Calculated properties

Q: What does r2SCAN+rVV10 give for the etch step *Ga + *NH + HCl(g) + H2O(g) → *Ga-Cl + *NH-H + H2O(g) (HCl splitting its H-Cl bond over Ga and NH, with H2O as the proton's relay) on GaN(10-10) facet whose top Ga atoms each carry one OH and whose top N atoms each carry one H (0.99 nm² slab model)?
A: The length of the new Ga-Cl bond in the product is 2.32 Å and the length of the new N-H bond in the product is 1.02 Å.